Simulation summary

| formula | symmetry | case | theory | remark | result |
|---|---|---|---|---|---|
| monoclinic Ba2O9V3 | P2_1 | - | r²SCAN+U | - | Gibbs free energy of OH adsorption 0.34 eV |
| trigonal CSc2(0001) | P-3m1 | - | r²SCAN+rVV10 | - | E_vac − EF 4.22 eV |
| tetragonal Ga4GeSb2Te(102) | I-42m | - | band alignment (HSE06, as a correction to r²SCAN+rVV10) | about 0.3 eV more on a face of like energy | HSE06 driving force for water oxidation at pH 7 -0.46 eV; limiting overpotential available for splitting neutral water on the most stable crystal face at the HSE06 level -0.46 eV |
| Fe3Al2Ge | P-3m1 | (10-12) surface | DFT-r2SCAN | - | surface energy 1.52 J/m^2 |